gaseous BFBr2, name: dibromofluoroborane
functional: binary-encounter-Bethe (BEB) theory on Hartree-Fock orbitals with an ωB97M-V threshold
remark: not checked against measurements
σ_ion (total, electron impact, 100 eV): 9.32 Å²
σ_ion (total, electron impact, 200 eV): 7.32 Å²
σ_ion (total, electron impact, 500 eV): 4.28 Å²
σ_ion (total, electron impact, 1000 eV): 2.60 Å²

gaseous PbO2, name: lead dioxide
functional: binary-encounter-Bethe (BEB) theory on Hartree-Fock orbitals with an ωB97M-V threshold
remark: not checked against measurements; too low, as an outer core shell is left out
σ_ion (total, electron impact, 100 eV): 6.30 Å²
σ_ion (total, electron impact, 200 eV): 5.19 Å²
σ_ion (total, electron impact, 500 eV): 3.15 Å²
σ_ion (total, electron impact, 1000 eV): 1.93 Å²